Calculated properties

formula; system; method; remark; result
amorphous In-Ga mixed oxide with a molar In-to-Ga ratio of 1:1; O atom (bonded to 1 In and 2 Ga at 1.91 to 2.11 Å), quenched, defect-free, sample ID 7; HSE06 on r2SCAN geometries; "such values missed their lab check; a learned potential made the glass"; C_Q(¹⁷O) 4.30 MHz
amorphous oxide with a metal composition of In:Ga:Zn = 10:1:1; O atom (bonded to 4 In at 2.09 to 2.25 Å), quenched, defect-free, sample ID 7; r2SCAN; "such values missed their lab check; a learned potential made the glass"; "C_Q(¹⁷O) -3.69 MHz; asymmetry parameter of the nuclear quadrupole interaction 0.76"
Ga2O3 (amorphous); O atom (bonded to 3 Ga at 1.84 to 1.89 Å) (the highest in coupling of 4 such), quenched, defect-free, sample ID 5; HSE06 on r2SCAN geometries; "such values missed their lab check; a learned potential made the glass"; C_Q(¹⁷O) 6.24 MHz
amorphous Ga-Zn mixed oxide with a molar Ga-to-Zn ratio of 1:5; "O atom (bonded to 1 Ga and 3 Zn; 3.62 Å from the defect) at an O vacancy with one H 2.3 Å away (charge -1; as H on metal; the missing O was bonded to 2 Ga and 1 Zn; the metals nearest to the vacant site are Ga at 1.6 Å, Ga at 1.8 Å, Zn at 2.5 Å, Zn at 2.9 Å and Zn at 3.3 Å)"; LAK on r2SCAN geometries; "such values missed their lab check; a learned potential made the glass; metals trap two of the electrons, and in HSE06 such forms are almost never as stable as charge +1"; C_Q(¹⁷O) -1.18 MHz
amorphous In-Zn mixed oxide with a molar In-to-Zn ratio of 1:2; "O atom (bonded to 2 In and 2 Zn; 3.48 Å from the defect) at an O vacancy (charge +2; the missing O was bonded to 1 In and 3 Zn; nearest metals Zn at 1.9 Å, Zn at 2.3 Å, In at 2.3 Å, Zn at 2.6 Å and Zn at 2.9 Å)"; HSE06 on r2SCAN geometries; "such values missed their lab check; a learned potential made the glass"; C_Q(¹⁷O) -2.10 MHz
amorphous In-Ga mixed oxide with a molar In-to-Ga ratio of 3:1; "O atom (bonded to 3 In and 1 Ga; to 4 In without the defect; 3.63 Å from the defect) at interstitial H (charge -1; as a hydroxyl; nearest metals Ga at 2.4 Å, In at 2.4 Å, In at 2.5 Å, In at 2.7 Å and In at 3.5 Å)"; HSE06 on r2SCAN geometries; "such values missed their lab check; a learned potential made the glass; metals trap two of the electrons, and in HSE06 such forms are almost never as stable as charge +1; includes a lasting rearrangement of the glass"; C_Q(¹⁷O) 1.32 MHz
amorphous Ga-Zn mixed oxide with a molar Ga-to-Zn ratio of 5:1; "O atom (bonded to 3 Ga; 3.55 Å from the defect) at interstitial H (charge -1; as H on metal; nearest metals Ga at 1.6 Å, Ga at 2.3 Å, Ga at 2.6 Å, Ga at 3.0 Å and Ga at 3.2 Å)"; LAK on r2SCAN geometries; "such values missed their lab check; a learned potential made the glass; usually not the lowest form at this charge"; C_Q(¹⁷O) 4.59 MHz
amorphous oxide with a metal composition of In:Ga:Zn = 1:4:1; "O atom (bonded to 1 In, 1 Ga and 1 Zn; 2.67 Å from the defect) at an O vacancy holding one H (charge -1; as H on metal; the missing O was bonded to 3 Ga; nearest metals Ga at 1.6 Å, Ga at 1.7 Å, Ga at 2.1 Å, Ga at 3.4 Å and Ga at 3.5 Å)"; LAK on r2SCAN geometries; "such values missed their lab check; a learned potential made the glass; metals trap two of the electrons, and in HSE06 such forms are almost never as stable as charge +1"; C_Q(¹⁷O) 4.88 MHz
amorphous In-Ga-Zn oxide (In:Ga:Zn = 2:1:2); "O atom (bonded to 3 In and 1 Zn; 2.72 Å from the defect) at an O vacancy holding one H (charge +1; as H on metal; the missing O was bonded to 3 In and 1 Zn; nearest metals In at 1.8 Å, Zn at 2.0 Å, In at 2.2 Å, Ga at 3.5 Å and Zn at 3.7 Å)"; r2SCAN; "such values missed their lab check; a learned potential made the glass; includes a lasting rearrangement of the glass"; "C_Q(¹⁷O) -2.44 MHz; asymmetry parameter of the nuclear quadrupole interaction 0.29"
amorphous In-Ga-Zn oxide (In:Ga:Zn = 1:2:1); "O atom (bonded to 2 Ga and 1 Zn; 3.09 Å from the defect) at interstitial H (charge -1; as a hydroxyl; nearest metals Ga at 2.5 Å, Ga at 2.5 Å, Ga at 2.8 Å, In at 2.8 Å and In at 3.0 Å)"; r2SCAN; "such values missed their lab check; a learned potential made the glass; it may ionize in a larger cell; metals trap two of the electrons, and in HSE06 such forms are almost never as stable as charge +1; includes a lasting rearrangement of the glass; the sign means little, as η is near 1"; "C_Q(¹⁷O) -4.46 MHz; asymmetry parameter of the nuclear quadrupole interaction 0.92"
amorphous In-Ga mixed oxide with a molar In-to-Ga ratio of 1:5; "O atom (bonded to 3 Ga; 2.86 Å from the defect) at interstitial H (charge -1; as H on metal; nearest metals Ga at 1.5 Å, Ga at 2.7 Å, Ga at 2.8 Å, Ga at 2.9 Å and Ga at 3.1 Å)"; LAK on r2SCAN geometries; "such values missed their lab check; a learned potential made the glass; usually not the lowest form at this charge"; C_Q(¹⁷O) 5.22 MHz
amorphous In-Zn mixed oxide with a molar In-to-Zn ratio of 5:1; O atom (bonded to 3 In and 1 Zn at 1.95 to 2.47 Å), quenched, defect-free, sample ID 5; r2SCAN; "such values missed their lab check; a learned potential made the glass; the sign means little, as η is near 1"; "C_Q(¹⁷O) 2.10 MHz; asymmetry parameter of the nuclear quadrupole interaction 0.92"
amorphous In-Ga mixed oxide with a molar In-to-Ga ratio of 2:1; "O atom (bonded to 3 In and 1 Ga; 3.93 Å from the defect) at an O vacancy (charge 0; the missing O was bonded to 2 In and 1 Ga; nearest metals In at 1.7 Å, In at 1.9 Å, Ga at 2.0 Å, In at 3.6 Å and In at 3.8 Å)"; r2SCAN; "such values missed their lab check; a learned potential made the glass"; "C_Q(¹⁷O) 2.08 MHz; asymmetry parameter of the nuclear quadrupole interaction 0.62"
amorphous oxide with a metal composition of In:Ga:Zn = 2:3:1; "O atom (bonded to 1 In, 1 Ga and 1 Zn; 3.19 Å from the defect) at an O vacancy with one H 3.0 Å away (charge -1; as H on metal; the missing O was bonded to 2 Ga and 1 Zn; the metals nearest to the vacant site are Zn at 1.8 Å, In at 2.0 Å, In at 2.5 Å, Ga at 3.3 Å and Ga at 3.5 Å)"; HSE06 on r2SCAN geometries; "such values missed their lab check; a learned potential made the glass; metals trap two of the electrons, and in HSE06 such forms are almost never as stable as charge +1; includes a lasting rearrangement of the glass"; C_Q(¹⁷O) 5.48 MHz
amorphous In-Ga oxide (In:Ga = 1:2); "O atom (bonded to 3 Ga; 3.43 Å from the defect) at an O vacancy holding one H (charge +1; as H on metal; the missing O was bonded to 3 Ga; nearest metals Ga at 1.6 Å, Ga at 2.8 Å, Ga at 2.9 Å, In at 3.1 Å and Ga at 3.5 Å)"; r2SCAN; "such values missed their lab check; a learned potential made the glass"; "C_Q(¹⁷O) 5.38 MHz; asymmetry parameter of the nuclear quadrupole interaction 0.36"
amorphous Ga-Zn mixed oxide with a molar Ga-to-Zn ratio of 1:1; "O atom (bonded to 1 Ga and 2 Zn; 3.75 Å from the defect) at interstitial H (charge -1; as a hydroxyl; nearest metals Zn at 2.5 Å, Ga at 2.6 Å, Ga at 2.6 Å, Zn at 2.7 Å and Zn at 2.9 Å)"; HSE06 on r2SCAN geometries; "such values missed their lab check; a learned potential made the glass; metals trap two of the electrons"; C_Q(¹⁷O) 6.04 MHz
amorphous oxide with a metal composition of In:Ga:Zn = 3:2:1; "O atom (bonded to 1 In and 2 Ga; 2.59 Å from the defect) at an O vacancy holding one H (charge -1; as H on metal; the missing O was bonded to 1 In, 1 Ga and 1 Zn; nearest metals Zn at 1.9 Å, Ga at 1.9 Å, In at 2.2 Å, Ga at 3.2 Å and In at 3.7 Å)"; HSE06 on r2SCAN geometries; "such values missed their lab check; a learned potential made the glass; metals trap two of the electrons, and in HSE06 such forms are almost never as stable as charge +1"; C_Q(¹⁷O) 5.80 MHz
amorphous oxide with a metal composition of In:Ga:Zn = 1:1:4; O atom (bonded to 1 In and 3 Zn at 2.00 to 2.05 Å), quenched, defect-free, sample ID 5; HSE06 on r2SCAN geometries; "such values missed their lab check; a learned potential made the glass; the sign means little, as η is near 1"; C_Q(¹⁷O) -3.36 MHz
underdense amorphous InGaZnO4 of density 5.24 g/cm³; "O atom (bonded to 1 In, 1 Ga and 2 Zn; to 1 Ga and 2 Zn without the defect; 3.26 Å from the defect) at interstitial H (charge +1; as a hydroxyl; nearest metals Zn at 2.4 Å, Zn at 2.4 Å, Zn at 2.7 Å, In at 2.8 Å and Ga at 2.9 Å)"; HSE06 on r2SCAN geometries; "such values missed their lab check; a learned potential made the glass; includes a lasting rearrangement of the glass"; C_Q(¹⁷O) 1.63 MHz
amorphous oxide with a metal composition of In:Ga:Zn = 3:1:1; "O atom (bonded to 3 In and 1 Zn; 2.58 Å from the defect) at an O vacancy (charge +2; the missing O was bonded to 2 In, 1 Ga and 1 Zn; nearest metals Zn at 2.3 Å, In at 2.5 Å, In at 2.7 Å, Ga at 2.9 Å and In at 3.1 Å)"; HSE06 on r2SCAN geometries; "such values missed their lab check; a learned potential made the glass"; C_Q(¹⁷O) 3.64 MHz
amorphous Ga-Zn mixed oxide with a molar Ga-to-Zn ratio of 2:1; O atom (bonded to 2 Ga and 1 Zn at 1.82 to 1.98 Å) (the higher in coupling of 2 such), quenched, defect-free, sample ID 3; r2SCAN; "such values missed their lab check; a learned potential made the glass"; "C_Q(¹⁷O) 5.33 MHz; asymmetry parameter of the nuclear quadrupole interaction 0.21"
amorphous oxide with a metal composition of In:Ga:Zn = 5:1:6; "O atom (bonded to 4 In; 2.27 Å from the defect) at an O vacancy (charge +2; the missing O was bonded to 3 In; nearest metals In at 2.1 Å, In at 2.3 Å, In at 2.4 Å, In at 3.0 Å and In at 3.2 Å)"; HSE06 on r2SCAN geometries; "such values missed their lab check; a learned potential made the glass; the sign means little, as η is near 1"; C_Q(¹⁷O) 1.71 MHz
amorphous Ga-Zn mixed oxide with a molar Ga-to-Zn ratio of 1:2; "O atom (bonded to 1 Ga and 2 Zn; 3.75 Å from the defect) at an O vacancy (charge +2; the missing O was bonded to 4 Zn; nearest metals Zn at 2.4 Å, Zn at 2.5 Å, Zn at 2.7 Å, Zn at 2.8 Å and Zn at 3.2 Å)"; HSE06 on r2SCAN geometries; "such values missed their lab check; a learned potential made the glass"; C_Q(¹⁷O) 5.45 MHz
amorphous In-Ga-Zn oxide (In:Ga:Zn = 2:1:3); "O atom (bonded to 1 In and 3 Zn; 2.51 Å from the defect) at an O vacancy (charge 0; the missing O was bonded to 1 Ga and 2 Zn; nearest metals Ga at 1.4 Å, Zn at 1.5 Å, Zn at 2.1 Å, Zn at 3.1 Å and In at 3.5 Å)"; LAK on r2SCAN geometries; "such values missed their lab check; a learned potential made the glass"; C_Q(¹⁷O) -2.26 MHz
amorphous In-Zn mixed oxide with a molar In-to-Zn ratio of 2:1; "O atom (bonded to 3 In and 1 Zn; 3.03 Å from the defect) at interstitial H (charge +1; as a hydroxyl; nearest metals Zn at 2.4 Å, Zn at 2.6 Å, In at 2.7 Å, In at 2.9 Å and In at 2.9 Å)"; LAK on r2SCAN geometries; "such values missed their lab check; a learned potential made the glass"; C_Q(¹⁷O) 2.46 MHz
amorphous In-Zn mixed oxide with a molar In-to-Zn ratio of 1:5; "O atom (neighbours Zn at 1.89 Å (which has 4 O), Zn at 1.96 Å (4 O), Zn at 2.07 Å (5 O), In at 2.24 Å (6 O); 3.65 Å from the defect) at an O vacancy holding one H (charge -1; as H on metal; the missing O was bonded to 2 In and 2 Zn; nearest metals Zn at 1.8 Å, In at 2.3 Å, In at 2.4 Å, Zn at 2.7 Å and Zn at 3.6 Å)"; LAK on r2SCAN geometries; "such values missed their lab check; a learned potential made the glass; it may ionize in a larger cell; metals trap two of the electrons, and in HSE06 such forms are almost never as stable as charge +1"; "C_Q(¹⁷O) -2.74 MHz; asymmetry parameter of the nuclear quadrupole interaction 0.54"
amorphous oxide with a metal composition of In:Ga:Zn = 4:1:1; "O atom (bonded to 3 In and 1 Ga; 3.95 Å from the defect) at interstitial H (charge -1; as a hydroxyl; nearest metals In at 2.6 Å, In at 2.6 Å, In at 2.7 Å, Ga at 3.1 Å and In at 3.1 Å)"; r2SCAN; "such values missed their lab check; a learned potential made the glass; metals trap two of the electrons, and in HSE06 such forms are almost never as stable as charge +1; includes a lasting rearrangement of the glass"; "C_Q(¹⁷O) -3.07 MHz; asymmetry parameter of the nuclear quadrupole interaction 0.51"